DFT results

1. adsorbed HCO on Rh(111) with preadsorbed Cl at 6.0 atoms/nm², lateral cell area: 1.01 nm²: rev-vdW-DF2 (remark: this method missed its lab check on clean surfaces; an adsorbed state may be short-lived) adsorption energy difference from the bare surface (positive if weaker) 0.29 eV
2. atomic O adsorbed on Ru(0001) precovered with 1.3 (Cp) per nm², 1.59 nm² cell: RPBE//rev-vdW-DF2 (remark: the same calculation in rev-vdW-DF2 missed its lab check on clean surfaces; the clean surface's cell may differ in width) adsorption energy difference from the bare surface (positive if weaker) 0.04 eV
3. adsorbed O3 on Ir(111) with preadsorbed O at 9.7 atoms/nm², lateral cell area: 1.03 nm²: r2SCAN+rVV10//rev-vdW-DF2 (remark: the same calculation in rev-vdW-DF2 missed its lab check on clean surfaces; the layer rearranges into a higher form than its reference, and a lower one may exist; it may split as it lands; an adsorbed state may be short-lived; the search may have missed a lower arrangement of the layer) adsorption energy difference from the bare surface (positive if weaker) 1.08 eV
4. H2 on C6H6-precovered Mo(110) (1.1 C6H6/nm²), lateral cell area: 1.75 nm²: r2SCAN+rVV10//rev-vdW-DF2 (remark: the same calculation in rev-vdW-DF2 missed its lab check on clean surfaces; it may split as it lands; the clean surface's cell may differ in width) adsorption energy difference from the bare surface (positive if weaker) 0.01 eV